First-principles data

Within rev-vdW-DF2, an ordered monolayer of the thiol C18H38S (R-SH → RS* + ½ H2, R = octadecyl) on pristine Ag(111) (4.63 molecules/nm², 1 per cell) (remark: this kind of calculation missed its lab check; without the metal adatoms that real thiolates bind) is found to have a d_SAM (top uncoated-surface atom to top adsorbate atom, excl. H) of 20.5 angstrom.
Within rev-vdW-DF2, an ordered monolayer of the silanetriol C11H24O3Si (O-H* + R-Si(OH)3 → O-Si(OH)2R* + H2O, R = undec-10-enyl) on SiO2(0001) (α-quartz, 9.7 geminal SiOH/nm²) (4.87 molecules/nm², 1 per cell) (remark: this kind of calculation missed its lab check; the silanes aren't cross-linked; includes a rearrangement of the surface) is found to have a d_SAM (top uncoated-surface atom to top adsorbate atom, excl. H) of 13.4 angstrom.
An ordered monolayer of the amine C12H27N (R-NH2 → RNH2*, R = dodecyl) on clean TiO2 anatase (101) (5.17 molecules/nm², 2 per cell) was studied in rev-vdW-DF2 (remark: this kind of calculation missed its lab check), where its d_SAM (top uncoated-surface atom to top adsorbate atom, excl. H) equals 15.0 angstrom.
An ordered monolayer of the thiol C7H8S (R-SH → RS* + ½ H2, R = benzyl) on bare Ru(0001) (3.17 molecules per nm², 1 per cell) was studied in rev-vdW-DF2 (remark: this kind of calculation missed its lab check), where its d_SAM (top uncoated-surface atom to top adsorbate atom, excl. H) equals 6.0 angstrom.
An ordered monolayer of the thiol C18H38S (R-SH → RS* + ½ H2, R = octadecyl) on bare Au(111) (5.49 molecules per nm², 2 per cell) was studied in rev-vdW-DF2 (remark: this kind of calculation missed its lab check; without the metal adatoms that real thiolates bind; without the herringbone reconstruction), where its d_SAM (top uncoated-surface atom to top adsorbate atom, excl. H) equals 23.4 angstrom.
An ordered monolayer of the phosphonic acid C12H11O3P (R-PO(OH)2 → RPO3H* + ½ H2, R = biphenyl-4-yl) on pristine Cu(100) (4.51 molecules/nm², 2 per cell) was studied in rev-vdW-DF2 (remark: this kind of calculation missed its lab check), where its d_SAM (top uncoated-surface atom to top adsorbate atom, excl. H) equals 11.4 angstrom.
An ordered monolayer of the phosphonic acid C8H19O3P (R-PO(OH)2 → RPO3H* + ½ H2, R = octyl) on pristine W(110) (4.04 molecules/nm², 2 per cell) was studied in rev-vdW-DF2 (remark: this kind of calculation missed its lab check), where its d_SAM (top uncoated-surface atom to top adsorbate atom, excl. H) equals 10.6 angstrom.
An ordered monolayer of the phosphonic acid C12H24F3O3P (R-PO(OH)2 → RPO3H* + H*, R = 12,12,12-trifluorododecyl, H* on a surface anion) on pristine (001) facet of monoclinic-phase WO3 (1.84 molecules/nm², 1 per cell) was studied in rev-vdW-DF2 (remark: this kind of calculation missed its lab check; protons moved, so the layer isn't quite the equation's product), where its d_SAM (top uncoated-surface atom to top adsorbate atom, excl. H) equals 7.3 angstrom.
An ordered monolayer of the sulfonic acid C8H18O3S (R-SO3H → RSO3* + H*, R = octyl, H* on a surface anion) on bare monoclinic HfO2(001) (2.53 molecules per nm², 2 per cell) was studied in rev-vdW-DF2 (remark: this kind of calculation missed its lab check; includes a rearrangement of the surface), where its d_SAM (top uncoated-surface atom to top adsorbate atom, excl. H) equals 6.9 angstrom.
Within rev-vdW-DF2, an ordered monolayer of the phosphonic acid C8H19O3P (R-PO(OH)2 → RPO3H* + H*, R = octyl, H* on a surface anion) on bare α-Al2O3(0001) (2.56 molecules per nm², 1 per cell) (remark: this kind of calculation missed its lab check; protons moved, so the layer isn't quite the equation's product; includes a rearrangement of the surface) is found to have a d_SAM (top uncoated-surface atom to top adsorbate atom, excl. H) of 8.8 angstrom.
An ordered monolayer of the carboxylic acid C13H26O2 (R-COOH → RCOO* + H*, R = dodecyl, H* on a surface anion) on pristine (-111) facet of monoclinic-phase ZrO2 (2.25 molecules/nm², 1 per cell) was studied in rev-vdW-DF2 (remark: this kind of calculation missed its lab check), where its d_SAM (top uncoated-surface atom to top adsorbate atom, excl. H) equals 7.3 angstrom.
Within rev-vdW-DF2, an ordered monolayer of the carboxylic acid C5H10O2 (R-COOH → RCOO* + ½ H2, R = butyl) on bare Mo(110) (4.09 molecules per nm², 2 per cell) (remark: this kind of calculation missed its lab check; a carboxylate has bent over, and binds through its carbon too) is found to have a d_SAM (top uncoated-surface atom to top adsorbate atom, excl. H) of 5.5 angstrom.